Simulation summary

Q: What does r²SCAN (VASP, unrelaxed, cells: 2, k points: 2) give for P replacing Si in atomic layer 3 of the interface between amorphous Ti₀.₅₀(Si,Ge)0.50 and Si₀.₅Ge₀.₅ (site 1, coordinated to 1 Ge and 3 Si, wide sample 10)?
A: The energy of segregation from the bulk is -0.73 eV and the electron Schottky barrier shift ΔφBn is -0.330 eV.